Simulation summary

[r2SCAN+rVV10] Si0.5Ge0.5(100)-2×1 with 1 ML of H (one on every dimer atom), surface Ge atom (bonded to H and 2 Si, and to F of the adsorbate; level with the adsorbate-free surface's top heavy atom) beside reacted XeF2 (split into Xe (with no bond to the surface), F (on Si) and F (on Ge)), θ = 0.82 nm⁻² (remark: one random arrangement of the alloy; other products may be lower): interatomic distance between bonded Ge and H atoms = 1.53 Å, min. Ge-Si bond distance = 2.39 Å, longest Ge–Si bond length = 2.40 Å, substrate–adsorbate bond distance d(Ge–F) = 1.79 Å